Simulation summary

YScZr6Cu4 (space group I4mm, no. 107) | AM05 (remark: doubtful: it includes the strain energy of another functional's geometry) | ΔE_f -0.09 eV atom⁻¹
Sc3InAl4N8 (space group Cm), neutral Sc vacancy (site 1 of 3), 32-atom cell, from the pure elements | PBEsol | E_form 8.52 eV
In2Ga3P4As (space group Imm2, no. 44) | PBEsol | bulk modulus B 74 GPa
Pb6SnS7 (space group R-3, no. 148), Bi at the S position (next to 6 Pb), substitution level 1/28 | r2SCAN | calculated occupied-unoccupied gap 0.000 eV
MoTe2 (space group P-6m2), sheet, 2 layers | r2SCAN+rVV10 | cleavage energy 0.37 J m⁻²
CaAu5Ge2 (space group Immm, no. 71) | rev-vdW-DF2 | mean density of states in a window of roughly ±0.4 eV centred on E_F 0.333 states/eV per atom
Y2Ni2Ga (space group Immm), (010) surface, 13.2 Å film | HSE06 | electron work function 3.45 eV
Ta2Ir2Au (space group P4/mbm, no. 127), Ti at the Ta position, dopant: Ti, 25% | optB86b-vdW | mean density of states in a window of roughly ±0.4 eV centred on E_F 0.610 states/eV per atom
MnCoZn2 (space group P4mm, no. 99), neutral vacant Co site, supercell of 32 atoms | optPBE-vdW | mean density of states in a window of roughly ±0.4 eV centred on E_F 0.774 states/eV per atom | spin polarization P close to the Fermi level -12.78 % | net spin magnetization integrated over the cell 3.376 μB | largest local magnetic moment (spin contribution) 3.223 μB
TaMo3Se2S4Te2 (space group Cm, no. 8) | r2SCAN (remark: doubtful: it includes the strain energy of another functional's geometry) | mixing enthalpy with respect to Cm TaMo3Se6Te2 and Cm TaMo3S6Te2 -8.601 meV atom⁻¹
Ca3Al2Si2 (space group C2/m) | LDA | mean density of states in a window of roughly ±0.4 eV centred on E_F 0.339 states/eV per atom
FeSi2 (space group P4/mmm), Ni substituting for Si, 1 in 16 | r2SCAN | mean density of states in a window of roughly ±0.4 eV centred on E_F 0.309 states/eV per atom
Ni2CuAl2(11-20) (space group R3m, no. 160), 6.7 Å thick | HSE06 (remark: doubtful: it includes the strain energy of another functional's geometry) | surface energy per unit area 1.63 J m⁻²
Sc3PdO (space group Cmcm, no. 63) | r2SCAN | unit cell dimension a 3.336 angstrom | cell length b 11.58 angstrom | lattice parameter c 8.559 angstrom
Be2Zn2CdSSe4 (space group Imm2, no. 44) | r2SCAN | cell volume per atom 20.8 Å3/atom
α-AgGaO2 (space group R-3m), Hg substituting for Ag, 25% Hg | HSE06 | calculated largest gap near E_F 0.949 eV | calculated occupied-unoccupied gap 0.000 eV [observed: undoped AgGaO2 (α, delafossite, R-3m): band gap = 2.38 eV]
TiAgIn (space group C2/m), (100) surface, 14.3 Å film | PBEsol | surface energy per unit area 1.35 J m⁻²
YNi4P2(001) (space group P4_2/mnm, no. 136), 3.6 Å thick | r2SCAN | electron work function 4.09 eV
CoSn2 (cobalt distannide) (space group I4/mcm, no. 140) | r2SCAN | mean density of states in a window of roughly ±0.4 eV centred on E_F 0.486 states/eV per atom
Ca2Pd2Cu (space group C2/m), Ni substituting for Pd, 1 in 12 | r2SCAN+rVV10 | energy of substitution 1.23 eV
ZrTe2S (space group P21/m) | LDA (remark: doubtful: it includes the strain energy of another functional's geometry) | mixing enthalpy with respect to P21/m ZrS3 and P21/m ZrTe3 6.972 meV atom⁻¹
NbWS3Te (space group Pmm2, no. 25) | revTPSS | mean density of states in a window of roughly ±0.4 eV centred on E_F 0.483 states/eV per atom
YHOS (space group P2_1/m, no. 11) | MS-PBEl | cell volume per atom 15.9 Å3/atom
Co4AgAl5(110) (space group P4/mmm, no. 123), 8.0 Å thick | HISS | electron work function 4.67 eV
LiYbPb, (11-20) film, about 10 Å thick, with Au for the outermost Li | r2SCAN | electron work function 4.01 eV
CsAgBr2, (100) thin film, ~10 Å thick, outermost Ag replaced by Cu | vdW-DF3-opt1 | ionization energy 4.93 eV
Rb2SrZn2SeS3 (space group Cm, no. 8) | MACE-MPA-0 (machine-learned potential) | cell volume per atom 28.3 Å3/atom
HfTi3Mo4C8 (space group P2/m), neutral C vacancy (site 1 of 3), 32-atom cell, from the pure elements | r2SCAN | E_form -0.16 eV
BaMoO3 (space group R-3m, no. 166), neutral vacant Mo site (site 1 of 2), supercell of 30 atoms | r2SCAN+D3(BJ) (remark: doubtful) | net spin magnetization integrated over the cell 3.999 μB
SrNiTeO6(11-20) (space group P312, no. 149), 5.0 Å thick | LDA+U+SOC | magnetic moment 0.22 Bohr magnetons per atom
Ca3Al2O6 (space group I4/mmm), (101) surface, 10.8 Å film | rigid-ion Morse (force field) | surface energy per unit area 1.15 J m⁻²
LaRh2P2 (space group P4/nmm) | PBEsol | mean density of states in a window of roughly ±0.2 eV centred on E_F 0.545 states/eV per atom